Simulation summary

1. W₄AlC (I422): HSE06 hybrid DFT (remark: doubtful: the cell and its end members may not have kept one structure) formation energy referenced to the I4/mcm phases of W₂Al and W₂C 192.5 meV per atom